At the PBE0-D3(BJ)//ωB97X-D3(BJ) level, the gas-phase insertion reaction of SiCl2 with Nb(CH3)3Cl2 giving Nb(SiCl2CH3)(CH3)2Cl2 (remark: the same calculation in ωB97M-V missed its lab check on activation energies; a lower saddle may exist) shows an activation enthalpy ΔH‡ at 298 K for the singlet pathway from isolated reactants of 7.6 kJ mol⁻¹.

According to HSE, ruthenium substituting for bismuth in Aurivillius-phase Ta2Bi2SrO9 in Cmc21, orthorhombic (with the pure elements as reservoirs) (remark: a hybrid suits this metal reservoir poorly; not checked against measurements) has a ΔE_f(q = 0) with the Fermi energy at the VBM of 2.18 eV and a ΔE_f(q = -1) with the Fermi energy at the VBM of 5.16 eV.

According to HSE, a polar-face SiO2/4H-SiC structure with one Si atom near the interface replaced by La (0.9 Å into the 4H-SiC from interface 2, the C face, (000-1), of 4H-SiC against SiO2, at a site bonded to 4 C) (remark: one site in one model; a metastable level; includes a wider rearrangement of the stack; not converged with the cell's size; its depth differs with its charge; includes rebonding) has a vertical transition level for charge -2 to -3 above the VBM of 4H-SiC of 3.40 eV, a Franck-Condon shift in the final state of the -2 → -3 charge transition of 2.21 eV and a ΔQ (-2/-3) of 39.2 amu^½ Å.

At the HSE level, monoclinic (P21/c) ZrO2 where Sc occupies 6.25% of the cation sites and Cl occupies 3.12% of the anion sites (stress-free, one quasi-random Zr30Sc2O62Cl2 cell) (remark: not checked against measurements) shows a calculated E_gap (counting any defect levels) of 5.18 eV.

According to ωB97M-V/SMD//B3LYP-D4, the first transition state in the aqueous cleavage of the Si-O bond of Si(OH)3-OH by water (helped by HF) (3 further explicit waters, etchant at 1 mol/L, associative path; at this point: Si-O forms) has a WBI(Si–O_leaving) of 0.64, an IAO atomic charge at the Si centre of 1.91 e, a q_IAO(leaving O) of -0.89 e and a Wiberg bond index (WBI) for the incipient Si–O bond of 0.23.

At the LAK ΔSCF on r2SCAN geometries level, an O atom (neighbours Ga at 1.83 Å (which has 5 O), Ga at 1.89 Å (5 O), Zn at 1.98 Å (4 O); 2.36 Å from the defect) at an O vacancy with one H 2.3 Å away (charge -1; as H on metal; the missing O was bonded to 1 In, 2 Ga and 1 Zn; the metals nearest to the vacant site are Ga at 1.6 Å, In at 1.7 Å, Ga at 2.5 Å, Zn at 2.6 Å and In at 3.7 Å) in amorphous In-Ga-Zn-O (In:Ga:Zn = 1:2:1) (remark: not checked against measurements; a learned potential made the glass; metals trap two of the electrons, and in HSE06 such forms are almost never as stable as charge +1; without the cell's charged background, about 0.2 eV higher per unit of positive charge) shows an oxygen 1s core-level binding energy minus its mean value in the film without defects of -0.44 eV.

According to r2SCAN on HSE06 geometries, vanadium (V, which isn't a vacancy) on B's site in BN in F-43m (charge 0, spin 1, about Td symmetry, nucleus: N with 3 B at 1.52 Å and 1 V at 1.83 Å, 1.83 Å from the atom with the most spin, mean of 4 alike) (remark: in a test radical the isotropic part was over 25% off the all-electron value) has an a_iso(¹⁴N) of -2.83 MHz and a ¹⁴N anisotropic hyperfine constant b (A∥ = a + 2b) of -0.28 MHz.

According to r2SCAN+rVV10, initially clean, unterminated 4H-SiC(11-20) after adsorbing 7.5 nm⁻² of S (1.07 nm² cell) (remark: this method missed its lab check on level shifts) has a vacuum level shift relative to the unmodified surface, referenced to the electrostatic potential deep in the slab of 0.29 eV.

According to HSE, the complex formed by silicon substituting for aluminum and silicon substituting for aluminum in cubic AlAs (in its lowest form at each charge) (remark: the pair may not be bound; not checked against measurements) has a V_rel (q = +2, E_F = VBM) of -7.6 Å³, a ΔV_rel (q = +2, E_F = E_C) of -14.5 Å³, a minimum dE_f/dε over defect orientations for biaxial tensile strain in the (001) plane, q = +2, E_F at the VBM of 35 meV/%, a maximum dE_f/dε over defect orientations for biaxial tensile strain in the (001) plane, q = +2, E_F at the VBM of 42 meV/%, a strain derivative of the defect formation energy for uniaxial stress along [110] (tensile strain positive), charge state +2, E_F at the VBM, minimum over defect orientations of 17 meV/% and a max ∂E_form/∂ε for [110] uniaxial stress, tension positive, maximum taken over orientations, charge state q = +2, ε_F = VBM of 22 meV/%.

According to r2SCAN+rVV10, an N atom (in C11H24N3Zr; bonded to 2 C and Zr) of reacted ZrCp(NMe2)3 (turned into C11H24N3Zr (with H from the slab, on Hf and O)) on HfO2(001) (monoclinic, hydroxylated, bridging OH at 7.6 nm⁻²) (coverage 0.95 per nm²) (remark: other products may be lower) has a shortest N–C bond of 1.44 Å, a d_max(N–C) of 1.45 Å, a length of the N–Zr bond of 2.07 Å and a vertical distance above the highest heavy atom of the adsorbate-free surface of 3.6 Å.

At the r2SCAN ΔSCF level, a Zn atom (neighbours O at 1.94, 2.00 and 2.00 Å; H at 1.61 Å; nearest metal Ga at 2.81 Å; 1.61 Å from the defect) at an O vacancy with one H 2.2 Å away (charge -1; as H on metal; the missing O was bonded to 1 In, 1 Ga and 1 Zn; the metals nearest to the vacant site are In at 1.6 Å, Ga at 1.7 Å, Zn at 2.5 Å, Zn at 2.7 Å and Ga at 3.7 Å) in am-InGaZnO4 (remark: not checked against measurements; a learned potential made the glass; metals trap two of the electrons, and in HSE06 such forms are almost never as stable as charge +1; without the cell's charged background, about 0.2 eV higher per unit of positive charge) shows a zinc 2p core-level binding energy minus its mean value in the film without defects of 0.26 eV.

At the harmonic transition-state theory on rev-vdW-DF2 level, SiCl4* scission to SiCl3* + Cl* on Si-terminated PtSi (011) (axis convention b < a < c) precovered by 10.1 Pt nm⁻² (1.58 nm² cell) (remark: this method missed its lab check on clean surfaces' barriers; the surface itself rearranges; an adsorbed state may be short-lived) shows a base-10 logarithm of the per-site reverse rate constant in s⁻¹ at 300 °C and unit coverages of -5.3.